DFT results

According to PBEsol, Pb2SnTiO6 (P4mm, tetragonal) has a calculated bandgap energy of 1.66 eV.